We ran r²SCAN on the (001) facet of WRh in Pmma, No. 51 and found that its adsorption energy of whole H2O in r2SCAN is -0.44 eV.
We ran r²SCAN on the (001) facet of NiCu35Ge4 in Pmm2, No. 25 and found that its adsorption energy of whole H2O in r2SCAN is -0.57 eV.
We ran r²SCAN on the (210) surface of Co2P in Pnma and found that its adsorption energy of whole H2O in r2SCAN is -0.50 eV.
We ran r²SCAN on the (001) facet of NbRh5Se in P4/mmm, No. 123 and found that its adsorption energy of whole H2O in r2SCAN is -0.35 eV.
When the (0001) facet of WRu7 in P-6m2, No. 187 is calculated with r²SCAN, the adsorption energy of whole H2O in r2SCAN is -0.65 eV.
We ran r²SCAN on the (0001) facet of Zr16N17 in P-3m1, No. 164 and found that its adsorption energy of whole H2O in r2SCAN is -0.33 eV.
We ran r²SCAN on the (001) facet of NdBi15SbOSe10 in Pm, No. 6 and found that its adsorption energy of whole H2O in r2SCAN is -0.92 eV.
When the (0001) facet of Zr13Hg6N8 in P-3m1, No. 164 is calculated with r²SCAN, the adsorption energy of whole H2O in r2SCAN is -0.27 eV.
When the (112) facet of NiPt6Al in P4/mmm, No. 123 is calculated with r²SCAN, the adsorption energy of whole H2O in r2SCAN is -0.69 eV.
When the (011) facet of Pd13Tl3 in Amm2, No. 38 is calculated with r²SCAN, the adsorption energy of whole H2O in r2SCAN is -0.48 eV.
We ran r²SCAN on the (001) surface of Hf11Au6N6 in Pmmn and found that its adsorption energy of whole H2O in r2SCAN is -0.38 eV.
When the (001) surface of Ta3W2Au2 in I4/mmm is calculated with r²SCAN, the adsorption energy of whole H2O in r2SCAN is -0.25 eV.
We ran r²SCAN on the (031) facet of Co2MoN3 in Imm2, No. 44 and found that its adsorption energy of whole H2O in r2SCAN is -0.32 eV.
We ran r²SCAN on the (111) surface of CaNi7Pt56 in Fm-3m and found that its adsorption energy of whole H2O in r2SCAN is -0.90 eV.
When the (001) facet of Ti2NbOs2Au2 in I4/mmm, No. 139 is calculated with r²SCAN, the adsorption energy of whole H2O in r2SCAN is -0.23 eV.
We ran r²SCAN on the (001) surface of Ba4Sr2Ti2V3O16 in I4/mmm and found that its adsorption energy of whole H2O in r2SCAN is -0.90 eV.
When the (0001) surface of NbRh3Pd2 in P-3m1 is calculated with r²SCAN, the adsorption energy of whole H2O in r2SCAN is -0.38 eV.
We ran r²SCAN on the (001) facet of Nb9Rh26Pd9 in Cm, No. 8 and found that its adsorption energy of whole H2O in r2SCAN is -0.38 eV.
We ran r²SCAN on the (001) facet of Pb2MgZn7Sn2O8 in P1, No. 1 and found that its adsorption energy of whole H2O in r2SCAN is -1.13 eV.
We ran r²SCAN on the (010) facet of Co3NiIr2 in Pm, No. 6 and found that its adsorption energy of whole H2O in r2SCAN is -0.47 eV.
We ran r²SCAN on the (0001) facet of CoRuAu in P3m1, No. 156 and found that its adsorption energy of whole H2O in r2SCAN is -0.23 eV.
We ran r²SCAN on the (0001) facet of TaNb2AuC2S in R3m, No. 160 and found that its adsorption energy of whole H2O in r2SCAN is -0.28 eV.
We ran r²SCAN on the (100) facet of TiTa3C4 in Pm-3m, No. 221 and found that its adsorption energy of whole H2O in r2SCAN is -0.69 eV.
When the (0001) facet of Ta2VAu2C2 in R-3m, No. 166 is calculated with r²SCAN, the adsorption energy of whole H2O in r2SCAN is -0.29 eV.